r2SCAN, from the optical spectrum predicts that SrN2 [I4/mmm] has an intraband plasma energy ħω_p of 5.12 eV.